DFT results

- Ge(100)-(2×1), with one Cl on each dimer atom, etch step (*Ge)GeCl3 + Br(g) → *Ge• + GeBrCl3(g) (Br• breaking the last Ge-Ge back bond; once the site has reacted with 2 Cl2), 1.28 nm² cell: transition-state theory on r2SCAN+rVV10 (remark: this method missed its lab check on barriers; includes the strain of a crowded layer; semilocal DFT tends to lower or remove radicals' barriers; without the halogen atom's spin-orbit coupling) log10 of the rate of crossing the barrier in s⁻¹ (from the gas at 1 Torr, per free site, 25 °C) 1.4, log10 of the rate of crossing the barrier in s⁻¹ (from the gas at 1 Torr, per free site, 250 °C) 2.6, log10 of the rate of crossing the barrier in s⁻¹ (from the gas at 1 Torr, per free site, 600 °C) 3.2
- bare Cu(110) surface, ordered monolayer of the amine C8H19N (R-NH2 → RNH2*, R = octyl), molecules packed at 4.46 per nm², 2 to a cell: BEEF-vdW on rev-vdW-DF2 geometries (remark: this kind of calculation missed its lab check; such changes were mostly too negative; a thicker slab binds a little more weakly) change in work function on coating -2.51 eV
- Mo(PF3)5* → Mo(PF3)4* + PF3* on the Mo/N-terminated β-Mo2N(001) surface: RPBE//rev-vdW-DF2 (remark: this method puts whole depositions too far uphill) reaction energy (each species adsorbed separately) -1.31 eV
- ordered Hf0.5Zr0.5O2 [Pc], complex of interstitial H and a substitutional La impurity at the Hf site (H(i)–La(Hf)), polar orthorhombic phase, Hf and Zr in alternate (001) planes, charge 0, atom: O with 1 H at 0.98 Å, 1 Hf at 2.11 Å, 1 Zr at 2.28 Å and 1 La at 2.46 Å, 1.0 Å from the defect: PBEsol ΔSCF on r2SCAN geometries (remark: such values missed their lab check) core-level O 1s binding-energy shift (relative to the same site in the perfect crystal) 2.00 eV, core-level O 1s binding-energy shift (relative to the mean over O's sites in the perfect crystal) 1.77 eV
- alpha-aluminum oxide [R-3c], complex of interstitial H and a substitutional Zn impurity at the Al site (H(i)–Zn(Al)), spin magnetic moments of 2 and 1 μB in charge states +2 and +1, respectively: HISS (remark: it has rearranged away from the named sites; one vibration describes it poorly; such values missed their lab check) effective phonon energy (charge +2, along the +2/+1 configuration coordinate) 22 meV, Huang Rhys factor (charge +1, from the geometry of charge +2) 62, effective phonon energy (charge +1, along the +2/+1 configuration coordinate) 21 meV, emission width at 0 K (electron capture at charge +2) 0.57 eV
- gaseous Co(CO)(NO)(py), name: carbonyl(nitrosyl)(pyridine)cobalt: ωB97M-V//ωB97X-D3(BJ) (remark: not checked against measurements; spin-contaminated) vertical ionization energy 6.48 eV, adiabatic ionization energy 6.20 eV, vertical electron affinity 0.54 eV, adiabatic electron affinity 0.90 eV, anion vertical detachment energy 1.10 eV
- the reaction Ru(acac)2(CO)2* → Ru(acac)2(CO)* + CO* on Ru(0001) precovered with 12.6 Si per nm², 1.59 nm² cell, acac: acetylacetonate: harmonic transition-state theory on optB88-vdW//rev-vdW-DF2 (remark: the same calculation in rev-vdW-DF2 missed its lab check on clean surfaces' barriers; the layer has a lower arrangement that the search missed; the search may have missed a lower arrangement of the layer; DFT didn't follow the whole path; may be too fast, as any rise to the separated fragments isn't counted) log10 of the reaction probability per collision from the gas (300 °C) -6.1
- reaction H2O* + O* → 2 OH* on Si-terminated NbSi2(10-12) precovered with 13.7 O per nm², 1.53 nm² surface supercell: harmonic transition-state theory on rev-vdW-DF2 (remark: this method missed its lab check on clean surfaces' barriers; the surface itself rearranges; the layer rearranges into a lower form than its reference; the layer rearranges into a higher form than its reference, and a lower one may exist; the layer has a lower arrangement that the search missed; may include a further rebuilding of the surface; the barrier may be too low, as DFT didn't follow the whole path) log10 of the forward rate constant in s⁻¹ (200 °C, per site at unit coverages) 13.0, log10 of the forward rate constant in s⁻¹ (300 °C, per site at unit coverages) 13.1, log10 of the forward rate constant in s⁻¹ (400 °C, per site at unit coverages) 13.1